beta-Si3N4, P dopant on a Si site, charge -2, spin 1/2, about C1 symmetry, nucleus: N with 2 Si at 1.64 Å, 2.45 Å from the atom with the most spin by hybrid DFT (HSE06) (remark: this charge is never the stable one) => atomic p spin population ρp (PAW sphere) 0.058 electrons
bare molybdenum(110), bis(ethylcyclopentadienyl)ruthenium adsorbed, A = 1.12 nm² per cell by r2SCAN+rVV10 (remark: the adsorbed molecule has a nearly broken bond) => molecular ΔE_ads (negative for binding) -3.40 eV
one absorbed water molecule (undissociated or split into a hydroxyl pair) in an amorphous oxide with cation ratio In:Ga:Zn = 1:2:1, at a site beside a void where it rests at charge 0 as two hydroxyls, with O bonded to In at 2.12 Å, In at 2.13 Å, and O bonded to Ga at 1.92 Å, Ga at 1.99 Å by HSE06 (relaxed in HSE06) (remark: a learned potential made the glass; not checked against measurements, and a related check on crystals missed; one site in one model; includes a lasting rearrangement of the glass) => E(2 OH) − E(intact molecule) -0.57 eV
substrate-free ZrO2 film with a thickness of 5 cation layers, cut parallel to the (111) plane of the polar Pca21 crystal, polar axis along c, 2 O replaced by NH on each surface per 46 Å² cell by r2SCAN+rVV10 (remark: not checked against measurements) => projection of the mid-slab polar displacement onto its bulk direction, normalized by the bulk magnitude 72 %, magnitude of the in-plane cation–anion polar displacement at the film center 0.212 Å, mid-film polar displacement δz (cations relative to anions, z toward the positive face) 0.064 Å
3C-SiC (F-43m), Be on C's site, neutral, 2 unpaired electrons by PBEsol (partly with r2SCAN force constants) + T-matrix (remark: not checked against measurements; leaves out scattering by the defect's spin or reorientation; from a small supercell, whose images affect the defect strongly) => resonant frequency of phonon–defect scattering 3.6 THz
monoclinic HfO2 (P21/c), P dopant on a Hf site by r2SCAN with HSE06 band edges (remark: this method missed its lab check) => maximum stable charge state 1 e, lowest stable defect charge state -1 e
Si2F6(g) dissociating to SiF3(g) + SiF3(g), parent molecule: hexafluorodisilane by CCSD(T)//ωB97X-D3(BJ) (remark: not checked against measurements) => bond strength (BDE, 0 K) 3.71 eV
CHCCH adsorbed on N-terminated ε-TaN(10-11) by rev-vdW-DF2 (remark: this method missed its lab check) => E_f (vs. CH4(g), H2(g)) 2.60 eV
amorphous InGaZnO4, O atom (bonded to 4 In; 3.58 Å from the defect) at an O vacancy (charge 0; the missing O was bonded to 1 In, 1 Ga and 1 Zn; nearest metals In at 1.8 Å, Zn at 1.9 Å, Ga at 2.3 Å, In at 2.9 Å and In at 3.5 Å) by DFT (r2SCAN) (remark: such values missed their lab check; a learned potential made the glass) => electric quadrupole coupling constant C_Q of the O-17 nucleus -2.47 MHz, electric field gradient asymmetry parameter 0.77
the gas-phase dissociative ionization e⁻ + Mn(MeCp)(CO)2 → Mn(CO)2⁺ + MeCp + 2 e⁻ by PBE0-D3(BJ)//ωB97X-D3(BJ) (remark: not checked against measurements; a ground state's spin is unsure) => thermodynamic threshold energy at 0 K 9.97 eV
gaseous GaBr3(PMe3)⁻, doublet, anion of: tribromo(trimethylphosphine)gallium by ωB97X-D3(BJ) => distance from the gallium centre to a ligand bromine atom 2.556 Å, Ga–P separation 2.447 Å, smallest Br–Ga–Br bond angle 119 °, maximum Br-Ga-Br angle 120 °, min ∠Br-Ga-P 85 °, maximum Br-Ga-P angle 86 °
amorphous In-Ga-Zn-O (In:Ga:Zn = 3:1:1), Ga atom (bonded to 4 O; 3.21 Å from the defect) at an O vacancy (charge 0; the missing O was bonded to 2 In and 1 Zn; nearest metals In at 1.3 Å, In at 2.2 Å, Zn at 2.8 Å, Ga at 3.2 Å and In at 3.5 Å) by DFT (r2SCAN) (remark: such values missed their lab check; a learned potential made the glass; includes a lasting rearrangement of the glass) => quadrupole interaction constant C_Q of the ⁷¹Ga nucleus -15.3 MHz, electric field gradient asymmetry parameter 0.70